Calculated properties

crystal & symmetry & functional & result \\
\hline
NiMn2Cl6 & Pnnm & r2SCAN+U+rVV10 & enthalpy of formation -1.41 eV atom⁻¹ \\
orthorhombic Ba$_3$FeO$_5$ & Ibam, orthorhombic & r2SCAN+U & V/N 17.3 A^3/atom \\
monoclinic FeTiO(PO$_4$) & C2/m, monoclinic & r2SCAN+U & density ρ 3.83 g/cm^3 \\
rhombohedral NaYSe$_2$ & R$\bar{3}$m, rhombohedral & DFT-r2SCAN & density ρ 4.38 g/cm^3; formation energy ΔE$_{cp}$ relative to the most competing phases -147 meV/atom; cohesive energy per atom 4.56 eV atom⁻¹ \\